Formula & Symmetry & Case & Functional & Remark & Result \\
\hline
bare Ru(0001) & - & surface Ru atom (bonded to 9 Ru, and to O of the adsorbate; 0.1 Å above the adsorbate-free surface's top heavy atom; one of 2 alike) beside intact adsorbed MoO2Cl2, coverage 0.99 per nm² & PBEsol ΔSCF on r2SCAN+rVV10 geometries & its lab check passed, but had no case like this; partly dissociated, with a bond stretched by over 18%; at best metastable, as a reacted form is lower & Fermi-referenced Ru 3d5/2 XPS binding energy calibrated to a single measured peak 279.93 eV; Ru 3d5/2 BE shift from the substrate signal -0.06 eV \\
ClF3 adsorbed on α-cristobalite SiO2(101) with 4.9 Si-CH3 per nm² & - & coverage 0.61 per nm², reacted: split into FCl (unbound), CH3F (with CH3 from the surface, unbound) and F (on Si), 2 Cl-F bonds opened & ωB97M-V//r2SCAN+rVV10 & not checked against measurements; other products may be lower & reactive adsorption energy relative to the gas-phase molecule (negative = exothermic) -5.35 eV \\
HfZrO₄ & Pc & (Hᵢ + Hᵢ) complex, polar orthorhombic phase, Hf and Zr in alternate (001) planes, charge 0, C1 symmetry, local vibrational mode: the 2nd highest of 4, a rattling of H2 mixed with its rotation, which is far from harmonic & PBEsol at r2SCAN's lattice & - & harmonic frequency 1177 1/cm \\
non-crystalline In–Ga–Zn oxide with [In]:[Ga]:[Zn] = 1:4:1 & - & O atom (bonded to 3 Ga; 3.80 Å from the defect) at an O vacancy (charge +2; the missing O was bonded to 1 In and 2 Ga; nearest metals Ga at 1.7 Å, Ga at 2.1 Å, In at 2.8 Å, Zn at 3.0 Å and Ga at 3.4 Å) & LAK on r2SCAN geometries & such values missed their lab check; a learned potential made the glass & C_Q (e²qQ/h) of ¹⁷O 6.18 MHz \\
HfF₄ (100) with one HfF₄ unit added & - & added Hf atom (originally bonded to 6 F) carrying 1 H (the surface has 1 F fewer), 1.52 nm² cell & r2SCAN+rVV10 & - & Bader charge q of the hafnium atom 2.84 e; distance the Hf atom is displaced outwards -0.50 Å; shortest bond distance from the Hf atom to the surface 1.97 Å; number of remaining Hf–surface bonds 4 \\
Si(100)-(2×1) slab fully H-capped at the dimers, one H per dimer atom & - & etch step (*Si)2SiCl2 → the surface without it + SiCl2(g) (SiCl2 leaving; once the site has reacted with 1 HCl), 1.18 nm² cell & rev-vdW-DF2//r2SCAN+rVV10 & r2SCAN+rVV10 missed its lab check on barriers; a spin crossing wasn't calculated; its electronic state is in doubt; the saddle may be that of another motion & reaction barrier 2.61 eV; reverse barrier from the adsorbed products 0.03 eV \\
melt-quenched amorphous InGaZnO₄ (quench rate 270 K/ps) & - & O atom (bonded to 1 In and 2 Ga; 3.78 Å from the defect) at an O vacancy (charge +2; the missing O was bonded to 1 Ga and 2 Zn; nearest metals Zn at 2.2 Å, Zn at 2.4 Å, Ga at 2.5 Å, Ga at 2.7 Å and Ga at 2.7 Å) & HSE06 on r2SCAN geometries & such values missed their lab check; a learned potential made the glass; includes a lasting rearrangement of the glass & C_Q (e²qQ/h) of ¹⁷O 4.83 MHz \\
Rh–ligand bond breaking in Rh(CH₃C(CH₂)CH₃)(PF₃)₂* to produce Rh(PF₃)₂* + CH₃C(CH₂)CH₃* on the Al/Rh-terminated RhAl(110) slab & - & - & optB88-vdW//rev-vdW-DF2 & the same calculation in rev-vdW-DF2 missed its lab check; a bond is so stretched that an adsorbate may be little more than its pieces; no saddle was found on the path & energy barrier of the proposed pathway from the adsorbed reactant 0.00 eV \\
gaseous RuCl4 & - & name: ruthenium tetrachloride & ωB97M-V//ωB97X-D3(BJ) & - & Ru 4d weight in the excess-electron MO of the relaxed anion 83 %; Ru 5s weight in the excess-electron MO of the relaxed anion 10 %; Cl 3p weight in the excess-electron MO of the relaxed anion 6 %; √⟨r²⟩ of the excess-electron orbital at the anion's equilibrium structure 1.2 Å \\
unimolecular decomposition of (CF₃)₂C=CH₂ to (CF₃)₂CCH + H in the gas phase & - & parent molecule: hexafluoroisobutene & PBE0-D3(BJ)//ωB97X-D3(BJ) & not checked against measurements & BDE at 0 K 4.71 eV \\
gas-phase ligand-exchange reaction ZrCl₄ + Zn(C₂H₅)₂ → Zr(C₂H₅)Cl₃ + Zn(C₂H₅)Cl & - & - & ωB97X-D3(BJ) & - & molar reaction entropy Δ_rS at T = 298 K and p = 1 bar 21.0 J/(mol K); ZPE correction to ΔH_rxn -1.9 kJ mol⁻¹ \\
4H-SiC & - & (C_Si + F_C) complex, 4H polytype, charge +3, on the Si site with 4 C at 1.88 to 1.89 Å and the C site with 4 Si at 1.88 to 1.90 Å, atom: F with 3 Si at 1.93 to 2.30 Å, part of the defect & r2SCAN ΔSCF & such values missed their lab check, which had only other elements & F 1s binding energy minus that of fluorine substituting for carbon in charge state +1 0.88 eV; initial-state component of the F 1s XPS chemical shift, referenced to fluorine substituting for carbon in the +1 charge state 1.19 eV; final-state contribution to the F 1s core-level shift relative to F on the C site in charge state +1 -0.31 eV \\
MoI adsorbed on Mo(110) precovered with 10.7 N per nm² & - & 1.12 nm² cell & optB88-vdW//rev-vdW-DF2 & the same calculation in rev-vdW-DF2 missed its lab check on clean surfaces; the layer rearranges into a lower form than its reference & ΔE_f (vs. Mo(s), HI(g), H₂(g)) -2.31 eV \\
Al₃Sc & Pm3̄m & free-standing (111) slab, 0.71 nm thick,, 3 atomic layers, with 3.5 N atoms/nm² adsorbed in an ordered layer on the top face & PBEsol on rescaled r2SCAN geometries & not checked against measurements & nitrogen adsorption energy ΔE_ads per adatom (referenced to ½ N₂, negative if favorable, without zero-point correction) -1.30 eV \\
pristine (100) face of TiN & - & ordered monolayer of the phosphonic acid C4H11O3P (R-PO(OH)2 → RPO3* + H2, R = butyl), 3.74 molecules per nm², 1 per cell & r2SCAN+rVV10 on rev-vdW-DF2 geometries & not checked against measurements & energy of reaction per attached molecule starting from the unfunctionalised substrate and the gas (negative if downhill) -3.34 eV; WF of the uncoated surface 2.79 eV \\
chlorine substituting for oxygen in amorphous indium gallium zinc oxide (In:Ga:Zn = 4:2:3) & - & at an O site originally bonded to Ga at 1.89 Å, Ga at 1.92 Å, In at 2.29 Å, In at 2.30 Å & DD-PBE0 & a learned potential made the glass; not checked against measurements; one site in one model & reaction energy for filling the oxygen vacancy with ½Cl₂ (charge state 0 → +1, Fermi level at the CBM, negative if favorable) -1.37 eV; reaction energy for filling the oxygen vacancy with ½Cl₂ (charge state +2 → +1, Fermi level at the CBM, negative if favorable) -1.13 eV \\